Computed values

With transition-state theory on RPBE//r²SCAN+rVV10, we obtain for the reaction GeCl2(g) + Cl* → GeCl3* (insertion in a surface bond) at a surface Ge atom on chlorine-passivated germanium (001) surface with 2×1 periodicity (periodic surface cell, 2.56 nm²) (remark: not checked against measurements) a log10 of the rate of crossing the barrier in s⁻¹ (from the gas at 1 Torr, per free site, 300 °C) of -9.7, a log10 of the rate of crossing the barrier in s⁻¹ (from the gas at 1 Torr, per free site, 400 °C) of -8.1 and a log10 of the rate of crossing the barrier in s⁻¹ (from the gas at 1 Torr, per free site, 500 °C) of -6.9.
Calculations on the reaction O-H* + AlMe2Cl → O-AlMe2* + HCl (first ligand exchange) on low-cristobalite SiO₂(101) carrying 4.9 single (Q³) SiOH groups per 100 Å² (slab area 1.63 nm² per cell) with transition-state theory on RPBE//r²SCAN+rVV10 (remark: r2SCAN+rVV10 missed its lab check on barriers; this method's largest rise lies between other states) yield a log10 of the rate of crossing the barrier in s⁻¹ (from the gas at 1 Torr, per free site, 400 °C) of -2.8, a log10 of the rate constant of crossing the barrier in s⁻¹ (from the adsorbed state, 100 °C) of 3.2, a log10 of the rate constant of crossing the barrier in s⁻¹ (from the adsorbed state, 200 °C) of 5.2, a log10 of the rate constant of crossing the barrier in s⁻¹ (from the adsorbed state, 300 °C) of 6.4 and a log10 of the rate constant of crossing the barrier in s⁻¹ (from the adsorbed state, 400 °C) of 7.3.